DFT results

α-cristobalite SiO2(101) with 4.9 single silanols per nm², band of the Hf-N stretch of N bonded to two C and Hf (mixed with the torsion of CH3 bonded to C; one mode per cell) at the reacting site after the step O-H* + Hf(NEt2)4 → O-Hf(NEt2)3* + HNEt2, 1.6 nm² cell by r2SCAN+rVV10 (remark: such values missed their lab check in r2SCAN+rVV10; the product may have lower forms; less sure, as it couples to atoms that were held) => ω_harm 320 cm⁻¹, harmonic wavenumber after deuteration (H → D) 287 cm⁻¹